We ran r²SCAN on rhombohedral Nb₄W₂PtCu in R3̄m, No. 166 and found that its D(E) averaged from about 0.2 eV below to about 0.2 eV above E_F is 0.973 states/eV per atom, its Voigt–Reuss–Hill shear modulus is 60.27 GPa, its VRH-averaged elastic modulus E is 165.7 GPa, its elastic modulus C11 is 319.2 GPa, its elastic modulus C12 is 178.5 GPa and its elastic modulus C13 is 162.6 GPa. When tetragonal Cd₄Sb₂S in I4/mmm, No. 139 is calculated with PBEsol, the D(E) averaged from about 0.2 eV below to about 0.2 eV above E_F is 0.407 states/eV per atom. We ran PBEsol on TaW3C2N2 in Cm (-1.6% uniaxial strain along [001]) and found that its D(E) averaged from about 0.2 eV below to about 0.2 eV above E_F is 0.207 states/eV per atom, its E(ε) − E(0) is 5.602 meV per atom and its applied uniaxial stress (σ > 0 for tension) is -10.98 GPa. We ran vdW-DF on CrB-type scandium monosilicide in Cmcm, No. 63 (under 8 GPa) and found that its D(E) averaged from about 0.2 eV below to about 0.2 eV above E_F is 0.513 states/eV per atom and its avg. Fermi velocity v_F is 4.258 10⁵ m/s. We ran SOGGA11 on monoclinic PbGeSi₃ in C2/m, No. 12 (fixed SnGeSi₃ cell) and found that its D(E) averaged from about 0.2 eV below to about 0.2 eV above E_F is 0.110 states/eV per atom. When monoclinic Ti₄CoAl₃ in Cm, No. 8 (+1% biaxial strain in (001), no Poisson relaxation) is calculated with r²SCAN, the D(E) averaged from about 0.2 eV below to about 0.2 eV above E_F is 0.878 states/eV per atom, the E(ε) − E(0) is 2.696 meV per atom and the ⟨σ_∥⟩ (tension positive) is 2.742 GPa. We ran r²SCAN on tetragonal Ti₇Bi in I4/mmm, No. 139 (biaxially strained by +1.5% in the (110) plane) and found that its D(E) averaged from about 0.2 eV below to about 0.2 eV above E_F is 1.143 states/eV per atom, its E(ε) − E(0) is 5.022 meV per atom and its ⟨σ_∥⟩ (tension positive) is 3.526 GPa. When rhombohedral MgLa₂CoO₆ in R3̄, No. 148 (+1.6% axial strain along [0001] at fixed cross-section) is calculated with PBEsol+SOC, the D(E) averaged from about 0.2 eV below to about 0.2 eV above E_F is 0.563 states/eV per atom, the highest spin moment of any atom is 0.750 μB and the largest orbital moment magnitude on any atom is 0.079 μB.